Computed values

At the HSE06 on r2SCAN geometries level, a Zn atom (bonded to 4 O; 2.76 Å from the defect) at an O vacancy (charge +2; the missing O was bonded to 1 In, 1 Ga and 1 Zn; nearest metals In at 2.2 Å, Ga at 2.4 Å, Zn at 2.7 Å, Zn at 2.8 Å and In at 3.2 Å) in amorphous InGaZnO4 (remark: such values missed their lab check; a learned potential made the glass) shows a ⁶⁷Zn NMR quadrupolar coupling parameter C_Q of 19.4 MHz.